Computed values

| formula | system | method | remark | transition level above valence band of InAs (+3/+1) [eV] |
|---|---|---|---|---|
| an In vacancy near the interface of HfO2 on In-terminated InAs(001) | 6.7 Å into the InAs from interface 2, the lower cation-terminated (001) face of InAs against HfO2, at a site bonded to 4 As | HISS | one site in one model; the defect moves or rebonds away from this site; the same calculation in HSE06 missed its lab check | 0.34 |